First-principles data

[LDA] GeSe, 2D sheet, 2L, θ = 180°, Ge-over-hollow registry: bilayer binding energy = 0.216 J/m^2
[PBE] GeBrI, 2D sheet, 2L, θ = 180°, I atop Ge (remark: doubtful): E_vac − E_VBM = 6.42 eV
[PBEsol+D3] SbBiSeTe2, 2D sheet: formation energy = -0.14 eV/atom
[PW91] ZrMoN2 (P-6m2): atomic volume = 12.9 A^3/atom
[PBE+D3(BJ)] monoclinic PtPdTe2SeS (Pm), superlattice period 2 + 2: D_calc = 8.917 g/cm³, average nearest-neighbor distance = 2.558 Å, unit-cell parameter a = 4.790 Å, b = 3.871 Å, c-axis length = 13.41 Å, angle between the a and c axes of the conventional cell = 90.18 degrees
[PBEsol] tetragonal cobalt nickel silicide CoNiSi4 (P4/nmm), superlattice period 2 + 2: atomic volume = 12.7 A^3/atom
[PBE+D3(BJ)] hexagonal tungsten molybdenum sulfide WMoS4 (P-6m2): atomic volume = 17.3 A^3/atom
[PBEsol] monoclinic Ga2PAs (Cm): directionally averaged hole effective mass (harmonic mean) = 0.176 mₑ
[PBE+D3(BJ)] In2SeS, 2D sheet (remark: doubtful): E_vac − E_VBM = 6.31 eV
[r²SCAN] HfSnGeSiO8 (I-4), 1 + 1 superlattice (remark: doubtful: it includes the strain energy of another functional's geometry): formation energy = -2.61 eV/atom
[PBEsol] Co2Sb2PS (Pm): unit-cell parameter a = 4.851 Å, b = 3.440 Å, c-axis length = 5.835 Å, D_calc = 7.238 g/cm³, average nearest-neighbor distance = 2.305 Å, angle between the a and c axes of the conventional cell = 90.38 degrees
[PBEsol] CdHgZnS3 (P3m1): directionally averaged hole effective mass (harmonic mean) = 0.185 mₑ
[PBE+D3(BJ)] tantalum sulfide TaS2, 2D sheet, bilayer, parallel stacking, S over S: unit-cell parameter a = 3.307 Å, average nearest-neighbor distance = 2.470 Å, thickness between the outermost atoms = 9.626 Å, vertical separation of the two layer centers = 6.482 Å
[SevenNet-l3i5 (machine-learned potential)] MoGeSi (I4mm): single-crystal elastic constant C44 = 100.3 GPa, frequency of the highest optical mode at Γ in the computed cell = 402.4 1/cm
[PBE] trigonal lanthanum lutetium oxide LaLuO3 (P3m1): formation energy = -3.48 eV/atom
[LAK] orthorhombic intermetallic AgCuPdSn (Pmn21): atomic volume = 17.6 A^3/atom